DFT results

r2SCAN gives VW2Cr (space group P4/mmm) an interband part of Im ε(ω) at a photon energy of 3 eV of 22 and an interband part of Im ε(ω) at a photon energy of 5 eV of 22.
r2SCAN gives NiMgSi2 (space group Cmcm, No. 63) an interband part of Im ε(ω) at a photon energy of 3 eV of 19 and an interband part of Im ε(ω) at a photon energy of 5 eV of 11.